DFT (r2SCAN) run on tetragonal Ag3Sc4Zn3 [P4/mmm, #123], (001) slab finished: surface energy = 1.11 J/m2
hybrid DFT (HSE06) run on monoclinic aluminum oxide hydroxide (AlO(OH)) [C2/m, #12] finished: calculated band gap = 6.82 eV
r²SCAN+rVV10 run on monoclinic OsRuTe4 [P2_1/c, #14] finished: density = 10.07 g/cm³, energy above competing phases = 2 meV/atom, cohesive energy = 4.50 eV/atom
HSE06, as a correction to r²SCAN+rVV10 run on tetragonal BiO4Y [P42_12, #90], (201) slab finished: ionisation energy by HSE06 = 8.20 eV, electron affinity by HSE06 at the most stable face = 5.59 eV
the study of adsorption in HSE06+D4 (starting from r²SCAN+rVV10's structures) run on trigonal ordered Mg0.8Cd0.2Te [P3m1, #156], (11-20) slab finished: adsorption energy of O by HSE06+D4 = 1.06 eV, adsorption energy of S by HSE06+D4 = 0.29 eV, adsorption energy of O less that of S by HSE06+D4 = 0.77 eV
DFT (r2SCAN) run on Sc2Ni12Ge7 [P-6] finished: mean energy of a set of vacancies = 1.04 eV
vdW-DF3-opt2 run on tetragonal lanthanum mononitride (LaN) [P4/nmm, #129] finished: net moment = 0.00 μB/atom
DFT (r2SCAN) run on hexagonal GaHf4N2Tl2 [P-6m2, #187] finished: energy of formation = -0.94 eV/atom
r²SCAN, with a whole hole run on Zr5CN4 [I4/m], element: N, hole: whole finished: first inflection of the N K edge with a whole hole = 397.3 eV, first peak of the N K edge with a whole hole = 400.3 eV, cross-section at the first peak of the N K edge with a whole hole = 1.492 Mb, tallest peak of the N K edge with a whole hole = 400.3 eV
DFT (r2SCAN) run on UNbB2 [Cmcm], no spin finished: energy of formation = -0.28 eV/atom
DFT (r2SCAN) run on orthorhombic B2Co6Ga [Immm, #71] finished: net moment = 0.82 μB/atom
DFT (r2SCAN) run on triclinic Dy14In2O25 [P1, #1] finished: volume = 14.5 Å³/atom
DFT (r2SCAN) run on Mg8B12O25Te [P-43m] finished: volume = 9.8 Å³/atom
DFT (r2SCAN) run on CaYNiGa3 [Cm] finished: net moment = 0.00 μB/atom
r²SCAN+rVV10 run on triclinic MgTa2F12·2H2O [P-1, #2], non-spin-polarized finished: density = 4.19 g/cm³, cohesive energy = 4.98 eV/atom
DFT (r2SCAN) run on LaPd3Ga8 [Pm-3m] finished: calculated band gap = 0.00 eV
DFT (r2SCAN) run on monoclinic Lu2MoO6 [C2/c, #15], (221) slab finished: surface energy = 0.95 J/m2
the study of doping limits (r²SCAN+rVV10, against HSE06's band edges) run on orthorhombic CdI4InLi [Pnma, #62] finished: p-type doping limit above the valence-band top = 0.83 eV, n-type doping limit below the conduction-band bottom = 1.16 eV, lower doping limit = 0.83 eV
DFT (r2SCAN) run on Si [P-3m1] finished: density = 2.33 g/cm³, energy above competing phases = 95 meV/atom, cohesive energy = 4.57 eV/atom, states at Fermi level = 0.12 per eV per atom; vs experiment: Si (Fd-3m): density = 2.33 g/cm³ (bulk), cohesive energy = 4.66 eV per atom (heat of vaporisation)
DFT (r2SCAN) run on Ba3AgCdS3F3 [Pmmn] finished: calculated least direct gap = 2.06 eV
DFT (r2SCAN) run on trigonal C12N6Nb7Ta9 [P-31m, #162] finished: density = 10.69 g/cm³, energy above competing phases = 104 meV/atom, cohesive energy = 7.72 eV/atom, states at Fermi level = 0.22 per eV per atom
DFT (r2SCAN) run on hexagonal Laves phase HoMg2 finished: bulk modulus = 46 GPa
DFT (r2SCAN) run on Ba7Nb6O21 [R-3m], (0001) surface finished: adsorption energy of whole H2 in r2SCAN = -0.09 eV
DFT (r2SCAN) run on DyOF [R-3m] (remark: 4f levels left out) finished: calculated least direct gap = 5.54 eV